Simulation summary

r²SCAN+U predicts that Rb₄Mn₃F₁₀ (space group I4/mmm, tetragonal) has an enthalpy of formation of -3.0 eV/atom.

r²SCAN predicts that Tl4InF5 (space group I4) has a per-atom electron population of the occupied Tl(6s) states of 1.7, a mean energy of the filled thallium 6s states measured from the valence band edge of -4.55 eV, a per-atom electron population of the occupied Tl(6p) states of 0.7, a mean energy of the filled thallium 6p states measured from the valence band edge of -4.34 eV, a per-atom electron population of the occupied In(5s) states of 1.2 and a mean energy of the filled indium 5s states measured from the valence band edge of -2.73 eV.

r²SCAN+rVV10 gives MgHg₂Se₃ (space group Imm2, orthorhombic) a shear modulus of elasticity of 13.9 GPa, a modulus of elasticity of 38.2 GPa, a Poisson ratio of 0.38, a mass per unit volume of 6.56 g/cm3, a K of 51.9 GPa and an elastic anisotropy index Aᵁ of 1.4.

r²SCAN+rVV10 gives UOSeI (space group R3m, rhombohedral) a magnetization M of 0.2 Bohr magnetons per atom.

r²SCAN predicts that Ti₂TaC₃ (space group Pnma, orthorhombic) has a real relative permittivity (n² − k²) at 633 nm of 8.6 and an ε2 at 633 nm of 8.8.

r²SCAN gives Y3Rh4Ga2 (space group C2/m) a V/N of 19 Å³ per atom.

r²SCAN gives YMg2Au (space group F-43m) a σ_abs/V for a small spherical nanoparticle in water at λ = 400–700 nm of 16 μm²/μm³ and a σ_abs/V for a small spherical nanoparticle in water at λ = 700–1350 nm of 5.4 μm²/μm³.

r²SCAN gives La₃Rh₈In (space group R3m, rhombohedral) a V/N of 18 Å³ per atom.

r²SCAN+U predicts that Cs₂CrCl₅·4H₂O (space group C2/c, monoclinic) has a magnetization M of 0.1 Bohr magnetons per atom.

r²SCAN+rVV10 gives ZnIn₂Te₄ (space group I4̄2m, tetragonal) an In quadrupolar coupling constant CQ (absolute value) of 27.0 MHz, a highest-frequency In NQR line of 4.50 MHz, a Vzz at the Te nucleus of -27.5 ×10²¹ V/m² and an EFG asymmetry (Te) of 0.38.

r²SCAN gives YScB₄ (space group Immm, orthorhombic) a ρλ figure of merit along the worst transport axis of 14.2 ×10⁻¹⁶ Ω m².

r²SCAN gives Hf₂IrGe₂ (space group C2/m, monoclinic) an intensity reflection coefficient at 450 nm of 50 %, an intensity reflection coefficient at 550 nm of 50 %, an intensity reflection coefficient at 633 nm of 50 % and an intensity reflection coefficient at 650 nm of 50 %.

r²SCAN predicts that MnCo3Ga2 (space group Cmmm) has a Ga quadrupolar coupling constant CQ (absolute value) of 4.18 MHz and a highest-frequency Ga NQR line of 2.10 MHz.

r²SCAN gives CuAu₅Zn₆ (space group Immm, orthorhombic) a nearest-neighbour bond length d(Au–Zn) of 2.64 Å and a nearest-neighbour bond length d(Cu–Zn) of 2.64 Å.

r²SCAN gives LiUAsN (space group P4/nmm, tetragonal) a U magnetic moment of 1.07 μB, an As magnetic moment of -0.14 μB and a N magnetic moment of -0.13 μB.

r²SCAN predicts that MnNi₂Pd (space group P4/mmm, tetragonal) has an ωp of 5.96 eV, a square root of the mean-square Fermi velocity of 5.98 ×10⁵ m/s, a ρλ of 9.77 ×10⁻¹⁶ Ω m², a ħω_p,min of 5.83 eV, a maximum plasma energy ħω_p of 6.02 eV and a ρ × λ (best axis) of 9.58 ×10⁻¹⁶ Ω m².

r²SCAN predicts that KYMo₂O₈ (space group Pbcn, orthorhombic) has a Vzz at the K nucleus of 1.37 ×10²¹ V/m², an EFG asymmetry (K) of 0.54, a K quadrupolar coupling constant CQ (absolute value) of 2.00 MHz, a highest-frequency K NQR line of 1.04 MHz, a Vzz at the Y nucleus of -5.69 ×10²¹ V/m² and an EFG asymmetry (Y) of 0.62.

r²SCAN+rVV10 predicts that Cs₂Ag₂TiS₄ (space group P4₂/mcm, tetragonal) has a shear modulus of elasticity of 16.1 GPa, a modulus of elasticity of 41.0 GPa, a Poisson ratio of 0.27, a mass per unit volume of 4.46 g/cm3, a K of 30.0 GPa and an elastic anisotropy index Aᵁ of 0.22.

r²SCAN gives MnNi₆Rh₅ (space group Immm, orthorhombic) a μ0M of 1.07 T and a P(EF) of -48 %.

r²SCAN gives Ca3GaN3 (space group P63/m) an electron band mass of 0.27 mₑ.

r²SCAN gives Pd₄SnAs (space group Pnma, orthorhombic) an average Bader volume of Pd of 16.6 Å^3, an average Bader volume of Sn of 16.1 Å^3 and an average Bader volume of As of 14.8 Å^3.

r²SCAN gives La₃RuCu (space group P1̄, triclinic) a Vzz at the Ru nucleus of -13.2 ×10²¹ V/m², an EFG asymmetry (Ru) of 0.92, a Ru quadrupolar coupling constant CQ (absolute value) of 147 MHz, a highest-frequency Ru NQR line of 39.4 MHz, a Vzz at the Cu nucleus of -3.70 ×10²¹ V/m² and an EFG asymmetry (Cu) of 0.86.

r²SCAN predicts that Nb₆GaSn (space group Pm3̄, cubic) has a TC of 64 K, a mean-field critical temperature of 69 K, a paramagnetic Curie–Weiss temperature of 69 K and a bandwidth of the spin-wave dispersion of 166 meV.

r²SCAN gives Ba2Cu3P4 (space group Ibam) an elastic stiffness constant C44 of 28.6 GPa, an elastic stiffness constant C55 of 54.1 GPa and an elastic stiffness constant C66 of 48.2 GPa.